crystal & space group & system & functional & remark & result \\
\hline
SiH$_{3}$OC(CH$_{3}$)(CHC(CH$_{3}$)(O)) adsorbed on the Mo(110) surface & - & - & rev-vdW-DF2 & a lower, chelated state may have been missed; some starts fell apart, so it may be short-lived & change in zero-point energy upon adsorption -0.12 eV; net adsorbate charge (Bader partitioning of the electron density) -1.68 e; adsorption-induced work function shift Δφ for a surface area of 1.12 nm² per adsorbate -0.29 eV; highest adsorbate normal-mode frequency (harmonic approximation) 3016 cm^-1 \\
reactant complex of the gas-phase protolysis Ir(acac)(CO)2 + HCOOH → Ir(HCOO)(CO)2 + Hacac & - & singlet; Hacac: acetylacetone (enol), acac: acetylacetonate & ωB97X-D3(BJ) & - & length of the Ir–O bond that is cleaved in the reaction 2.04 Å; Mayer bond order (MBO) of the Ir–O bond cleaved during the reaction 0.87; length of the H–O bond that is cleaved in the reaction 0.99 Å; Mayer bond order (MBO) of the H–O bond cleaved during the reaction 0.91; distance between the Ir and O atoms that become bonded in the reaction 3.89 Å; Mayer bond order (MBO) of the Ir–O bond created during the reaction 0.00 \\
rutile TiO2 with 1 Mg for Ti and 1 O vacancy in 8 formula units & - & lowest arrangement found, (001) film at +2% biaxial strain, space group Cm, the ideal rutile cell's axes a ≤ b & r2SCAN+rVV10 & not checked against measurements; functionals disagree on whether it's polar; the cell is polar, so this may be a frozen ferroelectric's response; undoped rutile TiO2 comes out much too soft; includes local shifts around the defects & formal-charge ionic polarization 13.0 μC cm⁻² \\
monoclinic HfO$_{2}$ & #14 & C in an interstitial position, total magnetic moment 1 μB for q = -3 and 0 μB for q = -4, metastable configuration at q = -4 & HSE06 & one charge is never the lowest (negative U); the same atoms are lower as another defect; the host also self-traps holes; such barriers missed their lab check, and real ones can be far lower & Marcus barrier for hole capture in charge state -4 1.56 eV \\
amorphous Al$_{2}$O$_{3}$ with 7.2 OH/nm² & - & MoOF4 adsorbed on a full inhibitor layer of (dimethylamino)trimethylsilane (bound by SiMe3(NMe2) + H* → SiC3H9* + C2H7N; 2.7 per nm²), less one molecule per cell,, surface cell area 1.11 nm² & transition-state theory on optB88-vdW//r2SCAN+rVV10 & not checked against measurements; one patch of a glass that a learned potential made; the slab has a lower form; with estimated vibrations & molecular desorption activation energy from the local Arrhenius slope at 400 °C 1.43 eV; log10[k$_{des}$,mol (s⁻¹)] at 250 °C 3.7; log10[k$_{des}$,mol (s⁻¹)] at 400 °C 6.8; log10[k$_{des}$,mol (s⁻¹)] at 550 °C 8.8 \\
Ru & #194 & intrinsic I$_{1}$ fault on the (0001) plane, 2% biaxial tensile strain in the plane & RPBE on r2SCAN geometries & not checked against measurements & planar fault energy 338 mJ/m² \\
Ru single atom + V_Te(top) in free-standing 1H-MoTe$_{2}$ monolayer & - & - & rev-vdW-DF2 on r2SCAN+rVV10 geometries & not checked against measurements; from below, a trap on the path costs more to leave; this method shows no barrier at that structure & E$_{a}$ for penetration of the sheet from below, from the landing site -0.01 eV \\
amorphous In-Ga-Zn oxide (In:Ga:Zn = 10:1:1) & - & O atom (neighbours In at 2.01 Å (which has 5 O), Ga at 2.04 Å (5 O), In at 2.12 Å (6 O), In at 2.20 Å (5 O)), defect-free, quenched sample 3, 1 eV broadening, energy scale calibrated to ZnO's measured peak & r2SCAN with half a core hole & such values missed their lab check; a learned potential made the glass & photon energy at which the O K-edge absorption cross section first reaches 0.25 Mb 531.76 eV; O K-edge XAS centroid (528–548 eV) 539.17 eV; energy of the 1st of 2 peaks in the oxygen K-edge X-ray absorption spectrum 533.4 eV; O K-edge absorption peak energy (2nd of 2 peaks) 539.5 eV \\
neon–sulfur neutral-atom pair in isolation & - & lowest-energy electronic state found & scalar-relativistic r2SCAN & - & E$_{HOMO}$ at R = 0.8 Å -4.66 eV; E$_{HOMO}$ at R = 0.9 Å -4.64 eV; E$_{HOMO}$ at R = 1 Å -4.76 eV; E$_{HOMO}$ at R = 1.1 Å -4.96 eV; E$_{HOMO}$ at R = 1.2 Å -5.19 eV; E$_{HOMO}$ at R = 1.3 Å -5.42 eV \\
oxygen-vacancy–sulfur complex near the interface of an amorphous Al$_{2}$O$_{3}$ film on amorphous InGaZnO$_{4}$ & - & d$_{int}$ = 1.5 Å (in a-InGaZnO$_{4}$, from interface #1) & r2SCAN & one site in one model; a nearby site is lower; a lower state of another sort isn't counted; a lower structure may be missing; not checked against measurements & binding energy E$_{b}$ referenced to an isolated S atom, positive for a bound state, with the defect charge unchanged at +2 2.95 eV; energy released on binding a free S atom, with the Fermi level at the valence-band maximum of amorphous InGaZnO$_{4}$ 2.95 eV; sulfur binding energy (positive when bound, relative to the free atom) for a midgap Fermi level in amorphous InGaZnO$_{4}$ 2.95 eV; binding energy of S relative to a free S atom (positive if bound), Fermi level at the CBM of amorphous InGaZnO$_{4}$ 4.08 eV \\
dissociative ionization of gaseous C$_{7}$F$_{8}$ by electron impact to give C$_{6}$F$_{5}$ + CF$_{3}$⁺ + 2 e⁻ & - & parent molecule: octafluorotoluene & r2SCAN-D4//ωB97X-D3(BJ) & - & thermodynamic threshold (T = 0 K) 13.40 eV \\
Zn$_{2}$SnO$_{4}$ & #91 & Er-on-Zn substitution, 4c Wyckoff site, 4 O neighbors, mean distance 1.99 Å & DD-RSH-CAM & - & distance between Er and its nearest neighbor O in the +1 charge state 2.10 Å; magnitude of the Er displacement from its lattice site for defect charge +1 0.01 Å \\
α-quartz SiO2 & P3221 & interstitial Zn, in the lowest form on its migration path & PBEsol & not checked against measurements & lowest principal elastic dipole moment at charge +2 and E$_{F}$ = E$_{v}$ (positive sign: defect expands the lattice) -1.1 eV; middle eigenvalue of the elastic dipole tensor, charge state +2, E$_{F}$ at the valence band maximum (positive for lattice expansion) -0.1 eV; P$_{1}$ in the +2 charge state for E$_{F}$ = E$_{v}$ (elastic dipole principal values ordered P$_{1}$ ≥ P$_{2}$ ≥ P$_{3}$, positive for dilatation of the crystal) 2.6 eV \\
clean Al(111) & - & recoil ejection of Al from the surface, kick 50° from the outward normal at a random open azimuth to the Al atom, which has 9 Al-Al bonds to the surface and is outermost, 0.83 nm² cell at 0 K, one trajectory after a recoil of 6.658 eV & r2SCAN molecular dynamics & - & aluminum height increase Δh at 12.02 fs 0.53 Å; aluminum height increase Δh at 24.18 fs 1.07 Å; aluminum height increase Δh at 34.03 fs 1.55 Å; aluminum height increase Δh at 44.16 fs 2.04 Å; aluminum height increase Δh at 54.9 fs 2.53 Å; aluminum height increase Δh at 68.57 fs 3.07 Å \\
amorphous Ta$_{2}$O$_{5}$ with 4.7 OH/nm² & - & reaction O-H* + HfCl4 → O-HfCl3* + HCl at a full inhibitor layer of trimethoxy(propyl)silane (bound by Si(nPr)(OMe)3 + H* → SiC5H13O2* + CH4O; 1.6 per nm²), less one molecule per cell,, in-plane cell area 1.27 nm², pressure of the gas 10 Pa & transition-state theory on rev-vdW-DF2//r2SCAN+rVV10 & not checked against measurements; one patch of a glass that a learned potential made; the slab has a lower form; with estimated vibrations & Arrhenius activation energy of the surface reaction starting from the adsorbed state at 250 °C 0.55 eV; log10 k$_{fwd}$ (k$_{fwd}$ in s⁻¹, adsorbed reactant) at 250 °C 7.8; log10 of the reactive sticking probability at 250 °C 0.0 \\
wurtzite-type GaN with lithium substituted on 4.17% and titanium on 8.33% of the cation sites & - & zero stress, one Ga$_{42}$Ti$_{4}$Li$_{2}$N$_{48}$ special quasirandom structure (SQS), single-domain & r2SCAN+rVV10 & this method missed its lab check & piezoelectric strain constant d$_{33}$ 3.3 pm/V; piezoelectric strain constant d$_{31}$ -1.6 pm/V; piezoelectric strain constant d$_{15}$ -3.0 pm/V; clamped-film piezoelectric coefficient d33,f along c 2.34 pm/V \\